DFT results

Q: What does r2SCAN+rVV10 give for a gain peak (mostly the C-H stretch of CH2 bonded to C and N; the lower in wavenumber of 2 such) in the infrared difference spectrum (after less before, reacting groups only, field normal to the surface, 20 cm-1 line width) of the step Si-H* + Hf(NEtMe)4 → Si-Hf(NEtMe)3* + HNEtMe on Si(111) with each topmost Si atom capped by a single H (1.2 nm² cell) (remark: not checked against measurements; this method's intensities are noisy on Si and Ge, and weak ones by twofold or more; the product may have lower forms)?
A: The IR intensity gained per cell (single-line equivalent at equal height) is 130 km/mol.

Q: What does r2SCAN+rVV10 give for a gain peak (mostly the umbrella of CH3 bonded to Si) in the infrared difference spectrum (after less before, reacting groups only, field normal to the surface, 20 cm-1 line width) of the step O-H* + SiMe3(OEt) → O-SiMe3* + EtOH on a-SiO2 surface at a coverage of 4.1 OH/nm² (1.5 nm² cell) (remark: not checked against measurements; one small patch, and a learned potential made the glass; the product may have lower forms)?
A: The IR intensity gained per cell (single-line equivalent at equal height) is 25 km/mol.